First-principles data

## bare Co(0001) surface, surface Co atom (bonded to H and 9 Co; level with the adsorbate-free surface's top heavy atom; one of 4 alike) beside reacted SiH2Cl2 (split into Cl2Si (on Co) and 2 × H (on Co)), surface concentration Γ = 1.19 nm⁻²
r2SCAN+rVV10 results
remark: other products may be lower
bond length Co-H: 1.75 Å
shortest bond length Co-Co: 2.40 Å
longest bond length Co-Co: 2.48 Å